Simulation summary

atomic O adsorbed on fluorinated α-Al2O3(0001), with 15.3 bridging F per nm², coverage 0.73 per nm², reacted: OF (with F from the surface, on Al)
functional: HSE06-D3//r2SCAN+rVV10
remark: not checked against measurements; other products may be lower
reactive adsorption energy relative to the gas-phase molecule (negative = exothermic): -0.05 eV

SiCl$_{4}$ adsorbed on the clean p(2×2) Si$_{0.5}$Ge$_{0.5}$(100) surface with buckled dimers, coverage 0.82 per nm², reacted: split into SiCl3 (on Ge) and Cl (on Si), 1 Si-Cl bond opened
functional: r2SCAN+rVV10
remark: this method missed its lab check; one random arrangement of the alloy; other products may be lower
reactive adsorption energy relative to the gas-phase molecule (negative = exothermic): -2.23 eV

adsorbed SiH$_{2}$ on TMS-capped α-cristobalite SiO$_{2}$(101), 2.4 O-TMS/nm² and 2.4 OH/nm², coverage 0.61 per nm², reacted: SiCH5 (with CH3 from the surface, on Si)
functional: RPBE-D3//r2SCAN+rVV10
remark: not checked against measurements; one of several forms of this termination; other products may be lower
reactive adsorption energy relative to the gas-phase molecule (negative = exothermic): -2.45 eV

Cl$_{2}$ adsorbate on a bare m-HfO$_{2}$($\bar{1}$11) slab, coverage 0.76 per nm², reacted: split into Cl (on O) and Cl (on Hf), 1 Cl-Cl bond opened
functional: r2SCAN+rVV10
remark: not checked against measurements; other products may be lower
reactive adsorption energy relative to the gas-phase molecule (negative = exothermic): -1.54 eV

H$_{2}$ on clean β-Ga$_{2}$O$_{3}$(010), coverage 0.73 per nm², reacted: split into H (on Ga) and H (on O), 1 H-H bond opened
functional: rev-vdW-DF2//r2SCAN+rVV10
remark: the surface is metastable, as it has a lower form; other products may be lower
reactive adsorption energy relative to the gas-phase molecule (negative = exothermic): -0.90 eV

Hf(NEtMe)4 adsorbed on hydroxylated monoclinic ZrO2(-111), with 4.5 bridging OH per nm², coverage 0.75 per nm², reacted: HfC12H33N4 (with H from the surface, on O and Zr)
functional: r2SCAN+rVV10
remark: not checked against measurements; other products may be lower
reactive adsorption energy relative to the gas-phase molecule (negative = exothermic): -2.57 eV

atomic F adsorbed on hydroxylated rutile SnO2(110), with 4.7 terminal OH and 4.7 bridging OH per nm², coverage 0.78 per nm², reacted: HF (with H from the surface, unbound)
functional: r2SCAN+rVV10
remark: not checked against measurements; depends on the slab's thickness; other products may be lower
reactive adsorption energy relative to the gas-phase molecule (negative = exothermic): -1.30 eV

SiH3(NMe2) adsorbed on bare CoSi2(111), ending in a Si-Co-Si trilayer, coverage 0.91 per nm², reacted: split into SiC2H8N (on Co and Si) and H (on Co and Si), 1 Si-H bond opened
functional: vdW-DF2
remark: not checked against measurements; other products may be lower
reactive adsorption energy relative to the gas-phase molecule (negative = exothermic): -0.97 eV

AlMe3 adsorbed on GaN(10-10), with one F on each top Ga and one H on each top N, coverage 1.01 per nm², reacted: split into AlC2H6F (with F from the surface, on F) and CH3 (on Ga), 1 Al-C bond opened
functional: RPBE-D3//r2SCAN+rVV10
remark: not checked against measurements; counts from the monomer, though the vapour can be largely dimers; other products may be lower
reactive adsorption energy relative to the gas-phase molecule (negative = exothermic): -2.38 eV

ZnMe2 adsorbed on bare Ge(100), with buckled dimers (p(2×2)), coverage 0.78 per nm², reacted: split into ZnCH3 (on Ge) and CH3 (on Ge), 1 Zn-C bond opened
functional: r2SCAN+rVV10
remark: this method missed its lab check; other products may be lower
reactive adsorption energy relative to the gas-phase molecule (negative = exothermic): -2.03 eV

Al(CH3)2Cl/Ti(0001) (clean surface), coverage 0.84 per nm², reacted: split into AlCH3 (on Ti), CH3 (on Ti) and Cl (on Ti), 1 Al-C and 1 Al-Cl bonds opened
functional: rev-vdW-DF2
remark: the same calculation in r2SCAN+rVV10 missed its lab check; the program warned about an electronic state; counts from the monomer, though the vapour can be largely dimers; other products may be lower
reactive adsorption energy relative to the gas-phase molecule (negative = exothermic): -4.21 eV

NO adsorbed on Si(100)-(2×1), with one OH and one H on each dimer, and every OH on the same side of the row, coverage 0.85 per nm², reacted: its N on 2 Si, its O on 1 Si, inserted into a surface bond, and in the surface 2 Si-Si bonds opened
functional: RPBE-D3//r2SCAN+rVV10
remark: not checked against measurements; other products may be lower
reactive adsorption energy relative to the gas-phase molecule (negative = exothermic): -1.24 eV

Zr(NEtMe)4 adsorbed on hydroxylated anatase TiO2(001), with 4.7 terminal OH per nm², coverage 0.39 per nm², reacted: ZrC12H34N4 (with H2 from the surface, on O)
functional: rev-vdW-DF2//r2SCAN+rVV10
remark: not checked against measurements; the real surface's reconstruction is left out; other products may be lower
reactive adsorption energy relative to the gas-phase molecule (negative = exothermic): -2.97 eV

Si(OEt)4 adsorbed on Mo(110), with half a layer of O in threefold hollows (2×1), coverage 0.89 per nm², reacted: split into SiC6H15O3 (on Mo and O) and C2H5O (on Mo), 1 Si-O bond opened
functional: r2SCAN+rVV10
remark: not checked against measurements; other products may be lower
reactive adsorption energy relative to the gas-phase molecule (negative = exothermic): -2.77 eV

AlMe2Cl adsorbed on fluorinated wurtzite ZnO(10-10), with 11.9 F per nm², coverage 0.75 per nm², reacted: split into AlC2H6 (on F, O and Zn) and Cl (on Zn), 1 Al-Cl bond opened
functional: RPBE-D3//r2SCAN+rVV10
remark: not checked against measurements; counts from the monomer, though the vapour can be largely dimers; the surface is metastable, as it has a lower form; other products may be lower
reactive adsorption energy relative to the gas-phase molecule (negative = exothermic): -1.38 eV

SiCl$_{2}$ on clean Cu(111), coverage 1.14 per nm², reacted: split into SiCl (on Cu) and Cl (on Cu), 1 Si-Cl bond opened
functional: rev-vdW-DF2
remark: the same calculation in r2SCAN+rVV10 missed its lab check; other products may be lower
reactive adsorption energy relative to the gas-phase molecule (negative = exothermic): -1.97 eV

ClF3 adsorbed on Ru(0001), with a quarter layer of O in hcp hollows (2×2), coverage 0.99 per nm², reacted: split into Cl (on Ru) and 3 × F (on Ru), 3 Cl-F bonds opened
functional: vdW-DF2
remark: not checked against measurements; other products may be lower
reactive adsorption energy relative to the gas-phase molecule (negative = exothermic): -8.77 eV

SF4 adsorbed on bare W(110), coverage 0.88 per nm², reacted: split into S (on W) and 4 × F (on W), 4 S-F bonds opened
functional: r2SCAN+rVV10
remark: this method missed its lab check; other products may be lower
reactive adsorption energy relative to the gas-phase molecule (negative = exothermic): -11.86 eV

N$_{2}$O on TiN(111) terminated by a complete O layer in the following N positions, with H on one third of the O, coverage 1.08 per nm², reacted: split into N2 (unbound) and O (on Ti), 1 N-O bond opened
functional: rev-vdW-DF2
remark: not checked against measurements; an idealized termination; other products may be lower
reactive adsorption energy relative to the gas-phase molecule (negative = exothermic): -2.94 eV

HBr on clean Al(111), coverage 0.91 per nm², reacted: split into Br (on Al) and H (on Al), 1 Br-H bond opened
functional: vdW-DF2
remark: the same calculation in r2SCAN+rVV10 missed its lab check; other products may be lower
reactive adsorption energy relative to the gas-phase molecule (negative = exothermic): -1.50 eV

adsorbed SiCl$_{2}$ on the clean (001) surface of C54-TiSi$_{2}$, coverage 0.64 per nm², reacted: split into Si (on Si and Ti) and 2 × Cl (on Ti), 2 Si-Cl bonds opened
functional: optB88-vdW
remark: not checked against measurements; the thin slab distorts; the surface is metastable, as it has a lower form; other products may be lower
reactive adsorption energy relative to the gas-phase molecule (negative = exothermic): -4.35 eV

Pt(MeCp)Me3 adsorbed on bare RuAl(110), coverage 1.00 per nm², reacted: split into PtC8H12 (on Al and Ru), CH3 (on Al and Ru) and H (on Ru), 4 Pt-C and 1 C-H bonds opened
functional: rev-vdW-DF2
remark: the same calculation in r2SCAN+rVV10 missed its lab check; other products may be lower
reactive adsorption energy relative to the gas-phase molecule (negative = exothermic): -2.96 eV

SiCl$_{4}$ on clean Pt(111), coverage 0.94 per nm², reacted: split into SiCl3 (on Pt) and Cl (on Pt), 1 Si-Cl bond opened
functional: vdW-DF2
remark: the same calculation in r2SCAN+rVV10 missed its lab check; other products may be lower
reactive adsorption energy relative to the gas-phase molecule (negative = exothermic): -1.02 eV

SiH$_{2}$I$_{2}$ adsorbed on a clean amorphous InGaZnO$_{4}$ surface, coverage 0.86 per nm², reacted: split into SiH2I (on O) and I (on Zn), 1 I-Si bond opened
functional: HSE06-D3//r2SCAN+rVV10
remark: not checked against measurements; one small patch, and a learned potential made the glass; other products may be lower
reactive adsorption energy relative to the gas-phase molecule (negative = exothermic): -3.54 eV